Calculated properties

Formula, Symmetry, Case, Method, Remark, Result
Ca2AgAuCu2Si4, C222, -, HSE06, -, density of states within about 0.4 eV of the Fermi level 0.258 states/eV per atom; shear modulus (Hill average) 47.72 GPa; Young's modulus (Hill average) 121.9 GPa; highest zone-centre vibration of the computed cell 444.5 cm⁻¹; energy of mixing from CaAgCuSi2 and CaAuCuSi2 in the I-4m2 structure -0.310 meV/atom; Poisson's ratio (Hill average) 0.277
Bi2SO6, Ccce, -, PBEsol, -, elastic Debye temperature 337.5 K
Mn2CoGe, F-43m, +1.5% shear strain between [110] and [001], r2SCAN, "doubtful: the run may have ended in a false, metastable or unconverged electronic or spin state", mean distance to the nearest neighbour 2.552 Å; shortest distance from Co to its first shell of neighbours 2.545 Å; longest distance from Co to its first shell of neighbours 2.610 Å
AlN, Fm-3m, +2.4% shear strain between [110] and [001], MEAM (force field), -, energy relative to the unstrained cell 4.175 meV/atom; shear stress 6.525 GPa